DFT results

According to r²SCAN+rVV10, orthorhombic AsTe<sub>2</sub> (Pnma) has a 5p-projected electron count per Te site in the occupied bands of 4.0 and a DOS-weighted average of E − E<sub>F</sub> over occupied Te 5p states of -3.02 eV.
According to r2SCAN, orthorhombic Zr<sub>2</sub>Cu<sub>3</sub>Zn<sub>4</sub> (Fmmm) has a resistivity–mean free path product along the worst axis of 22.3 ×10⁻¹⁶ Ω m².